First-principles data

With HSE06 ΔSCF on r2SCAN geometries, we obtain for a Ga atom (with a share of the trapped electrons; neighbours O at 1.90, 1.91 and 1.96 Å; nearest metal Zn at 2.43 Å; 1.75 Å from the defect) at an O vacancy holding one H (charge -1; as H on metal; the missing O was bonded to 2 Ga and 1 Zn; nearest metals Zn at 1.2 Å, Ga at 1.8 Å, Ga at 2.2 Å, Zn at 3.1 Å and Zn at 3.6 Å) in a-In–Ga–Zn–O with cation ratio In:Ga:Zn = 1:3:2 (remark: not checked against measurements; a learned potential made the glass; metals trap two of the electrons, and in HSE06 such forms are almost never as stable as charge +1; includes a lasting rearrangement of the glass; without the cell's charged background, about 0.2 eV higher per unit of positive charge) a Ga 2p binding energy relative to the average for gallium in the defect-free film of -0.51 eV.

With LAK ΔSCF on r2SCAN geometries, we obtain for a Ga atom (neighbours O at 1.82, 1.84 and 1.89 Å; H at 1.64 Å; nearest metal In at 3.16 Å; 1.64 Å from the defect) at an O vacancy holding two H (charge 0; as two H on metals; the missing O was bonded to 2 In and 1 Ga; nearest metals Ga at 1.7 Å, In at 2.0 Å, In at 2.4 Å, Ga at 3.3 Å and Zn at 3.8 Å) in reduced-density amorphous InGaZnO₄ (ρ = 4.75 g cm⁻³) (remark: not checked against measurements; a learned potential made the glass) a Ga 2p binding energy relative to the average for gallium in the defect-free film of 0.29 eV.